{"formula": "CsKNa2S2", "sg": "P4mm", "xc": "DFT-r2SCAN", "hole mass (harmonic mean over directions) [m_e]": 1.454}